{"formula": "Ta2Be17", "sg": "R-3m", "xc": "r2SCAN", "density [g/cm³]": 5.14, "energy above competing phases [meV/atom]": -26, "cohesive energy [eV/atom]": 4.43, "states at Fermi level [per eV per atom]": 0.19, "measured": "density 5.1 g/cm³"}